Crystal	Symmetry	Functional	Remark	Enthalpy of formation [eV per atom]
InGa5As6	P3m1	BLYP+D3	doubtful: it includes the strain energy of another functional's geometry	-0.39
SnCaF4	P4/mmm	SCAN+rVV10	-	-3.29
Y2Pt3PdGa2	P3m1	r2SCAN	-	-1.10
AsSCl	P3m1	HSE06+D3(BJ)	-	-0.38
Zr4NiGe	I422	r2SCAN	-	-0.52
SrMgGa2	R3m	optB88-vdW	doubtful: it includes the strain energy of another functional's geometry	-0.27
Hf3VC4	Pmmm	r²SCAN-L	doubtful: it includes the strain energy of another functional's geometry	-0.89
Ba2MgCd3Sb4	C222	MACE-MPA-0 (machine-learned potential)	-	-0.55
Ge2Si2C	R3m	LDA	-	0.38
La2AsSb	P4/mmm	PBEsol	-	-1.35
Sr2Ir3Ag	R-3m	SG4	-	-0.09
SiGe3S8	P1	LDA	doubtful: it includes the strain energy of another functional's geometry	-0.47
RbVOBrCl3	P1	PBEsol	-	-1.61
GaAuO3	Cmmm	SCAN+rVV10	-	-1.20
Sr2MgSbAs	Cmc21	PBEsol	-	-1.01
KLi3O2	Pn-3m	LDA	-	-1.54